Simulation summary

TaAsO₅, (100) thin film, thickness ≈ 10 Å, indices referred to the ordered cell, S substituted for the outermost O by DFT-LDA => electron affinity χ 5.15 eV
Ba₃ZrTi₂O₉ (Amm2), neutral Ba vacancy (site 2 of 2), 30-atom simulation cell by r2SCAN meta-GGA => mean radial shift ⟨Δr⟩ of the defect's first neighbours (negative if inward) 0.029 Å, largest host-atom relaxation distance 0.100 Å
MoSSe (Pmma), sheet, 2 layers by r²SCAN+D3(BJ) => electron affinity χ 4.22 eV
Ga2AlPAs2 (Imm2) by PET-OMat-S (machine-learned potential) => V/N 22.7 Å3/atom
Ba3Mg2Al7 (C2/m), neutral H interstitial, 36-atom cell by r2SCAN meta-GGA => largest host-atom relaxation distance 0.111 Å
TiPtSi (Pnma), Nb substituting for Ti, 1/8 substitution by r²SCAN+SOC => substitution energy E_sub 0.61 eV
Cd₃PbS₄ (Pm-3m) by r²SCAN+rVV10 => theoretical density 6.460 g/cm³, ⟨dNN⟩ 2.786 Å, cell length a 5.571 Å, mean interatomic distance between lead and its 6 nearest neighbouring atoms 2.786 Å, mean interatomic distance between cadmium and its 6 nearest neighbouring atoms 2.786 Å
BaMgS₂(001) surface (Pnma), 20.7-Å-thick slab by r2SCAN meta-GGA => E_surf 0.63 J m⁻²